According to GGA-PBEsol, wurtzite ZnS containing 33.3 at.% cadmium relative to total cations (stress-free, one quasi-random Zn32Cd16S48 cell) (remark: not checked against measurements) has a c-axis longitudinal acoustic velocity with piezoelectric stiffening of 5.33 km s⁻¹.

At the GGA-PBEsol level, B4 AlN with 2.08% As occupancy of the anion site (stress-free, Al48N47As cell) shows a c-axis longitudinal acoustic velocity with piezoelectric stiffening of 10.61 km s⁻¹.

According to r2SCAN+rVV10, wz-ZnO:Li,Y with 8.33% Li and 8.33% Y as percentages of all cation sites (stress-free, one quasi-random Zn40Li4Y4O48 cell) (remark: not checked against measurements) has a c-axis longitudinal acoustic velocity with piezoelectric stiffening of 5.87 km s⁻¹.

At the r2SCAN meta-GGA level, wz-GaN:Ca,Si with 8.33% Ca and 8.33% Si as percentages of all cation sites ((0001) film at 0% biaxial strain, one quasi-random Ga40Ca4Si4N48 cell) (remark: not checked against measurements) shows a c-axis longitudinal acoustic velocity with piezoelectric stiffening of 7.88 km s⁻¹.

According to GGA-PBEsol, wurtzite GaN with Ca on 16.7% of the cation sites and Si on 16.7% of the cation sites ((0001) film at 0% biaxial strain, one quasi-random Ga32Ca8Si8N48 cell) (remark: not checked against measurements) has a c-axis longitudinal acoustic velocity with piezoelectric stiffening of 7.42 km s⁻¹.